Simulation summary

| Crystal | Space group | Case | Theory | Computed minimum vertical band gap [eV] |
|---|---|---|---|---|
| K2CdGeSe4 | I-4 | (100) surface, 3.8 Å film | HISS | 2.875 |
| monoclinic CsAuTeSe2 | C2/c | - | LDA | 1.272 |
| HfSn2S2Se4 | C2/m | - | HISS+SOC | 1.657 |
| FrCdP | P4/nmm | (100) surface, 9.0 Å film | HSE | 0.823 |